Computed values

| Crystal | Case | Theory | Remark | Result |
|---|---|---|---|---|
| gas-phase dissociative electron attachment e⁻ + Mo(Me-amd)2 → Mo(Me-amd) + Me-amd⁻ | Me-amd: N,N'-dimethylacetamidinato | B2GP-PLYP-D3(BJ)//ωB97X-D3(BJ) | not checked against measurements | thermochemical threshold at 0 K 3.30 eV |
| one Ne atom on free-standing monolayer 1H-MoS2 with O in place of one S of the upper face | - | transition-state theory on RPBE-D3(0) on r2SCAN+rVV10 geometries | not checked against measurements; bonds of the sheet break open; new bonds form within the sheet; assumes that the spin changes freely; rough, by a factor of ten or more; no tunnelling | decadic logarithm of the sheet penetration rate (s⁻¹ per opening, from free gas at 1 bar, 25 °C) -141.6; decadic logarithm of the sheet penetration rate (s⁻¹ per opening, from free gas at 1 bar, 400 °C) -59.2 |